Calculated properties

Formula, Symmetry, Case, Functional, Remark, Result
C14H10Sb4, P-1, -, r2SCAN+D3(BJ), -, formation energy per atom 0.16 eV atom⁻¹
K4HgP2, R-3m, -0.5% biaxial strain in the (11-20) plane, DFT (r2SCAN), -, E_strain 0.270 meV per atom; average in-plane stress (tensile positive) -0.214 GPa
CsCl-type RuV, -, P4/mmm starting geometry, DFT (PBEsol), -, C44 108.0 GPa; energy per atom referenced to the CsCl-type structure 0.00 meV per atom; Voigt-Reuss-Hill Poisson ratio ν_VRH 0.360; polycrystalline longitudinal sound velocity 6.360 km s⁻¹; polycrystalline shear wave velocity 2.970 km s⁻¹; Debye temperature from elastic constants 422.2 K
CoNiAl2, P21/m, on the lattice of CoNiSi2, DFT-LDA, -, calculated E_gap 0.00 eV
TaTiCr2N4, Cm, -, DFT (PBEsol), "doubtful: the cells may differ in a second way, such as a distortion that only some of them made, so their differences needn't come from the stated change", largest single-site spin moment (m_max) 2.080 Bohr magnetons
BiIn, P4/nmm, -1% strain applied along the [110] axis, r2SCAN+rVV10, -, calculated E_gap 0.00 eV
AlCu2Ca, R-3m, -, PBEsol+D3(BJ), -, D(E) averaged from about 0.2 eV below to about 0.2 eV above EF 0.440 states/eV per atom; mean magnitude of the group velocity on the Fermi surface 7.336 10⁵ m/s
Sb2STe2, Cm, -, r2SCAN+D3(BJ), -, calculated E_gap 0.59 eV